Computed values

interface of β-AlIn0.25Ga0.75O3 with β-(Al0.625Ga0.375)2O3 grown on β-(Al0.625Ga0.375)2O3(−201) by a dielectric-dependent hybrid + spin-orbit coupling => conduction band offset of β-(Al0.625Ga0.375)2O3 with respect to β-AlIn0.25Ga0.75O3 0.518 eV, theoretical Eg(β-AlIn₀.₂₅Ga₀.₇₅O₃) 5.856 eV, theoretical Eg(β-(Al0.625Ga0.375)2O3) 6.704 eV
P63/mmc InSe(0001) on I4/mmm Ca4Bi2O(001) by r2SCAN+rVV10 => separation work 0.35 J m-2, shortest nearest-neighbour distance across the interface 3.34 Å, dipole-induced potential shift at the interface 0.37 eV
amorphous SiSnO4 on GaN by r2SCAN with hybrid band edges (remark: a learned potential made the glass) => valence band offset (barrier for holes from GaN into SiSnO₄) 2.041 eV
ZrSiO₄(110)/MgO(100) junction by r2SCAN+rVV10 with HSE06 band edges => valence band offset of ZrSiO₄ with respect to MgO -1.74 eV, conduction band offset of ZrSiO₄ with respect to MgO -1.94 eV
AlInAs₂(100) [zincblende (110)]/SrSe(100) junction by r2SCAN+rVV10 with HSE06 band edges => valence band offset of AlInAs₂ with respect to SrSe 0.78 eV, conduction band offset of AlInAs₂ with respect to SrSe -0.76 eV
P42/mnm MgF2(100) on Fm-3m MgO(100) by r2SCAN+rVV10 with HSE06 band edges => valence band offset of MgF₂ with respect to MgO -4.87 eV, conduction band offset of MgF₂ with respect to MgO -1.93 eV
ZrRh₃(100)/Ag₃PO₄(100) by r2SCAN+rVV10 => shortest nearest-neighbour distance across the interface 2.08 Å, dipole-induced potential shift at the interface -0.55 eV
TiN(001)/lithiophosphate-structured Li₃PO₄(110) interface by r2SCAN+rVV10 (remark: this method failed a lab check: a work of adhesion's change between two substrates) => ideal work of separation (W_sep) 0.78 J m-2, work of adhesion (lesser of the work of separation and twice the metal surface energy) 0.78 J m-2, equilibrium contact angle 124 degrees
Y₃Si₅ on Si(001), with segregated W by r2SCAN with HSE06 band edges (remark: this method failed its lab check) => n-type barrier height 0.47 eV, p-type barrier height 0.65 eV
P-6m2 ZrTe(10-10) on I41/a CaMoO4(001) by r2SCAN+rVV10 (remark: this method failed a lab check: work of separation) => separation work 0.39 J m-2
Sc₃Mo electrode on amorphous ZrO₂ by r2SCAN (remark: a learned potential made the glass) => vacuum work function of the separated metal slab 3.171 eV, ideal work of separation with unrelaxed surfaces 4.466 J m-2
Si(110)/Ga₂AsP(100) [zincblende (110)] junction, coincidence cell 3 by HSE06 (remark: this method missed its lab check) => valence band offset of Si with respect to Ga₂AsP 0.06 eV, conduction band offset of Si with respect to Ga₂AsP -0.58 eV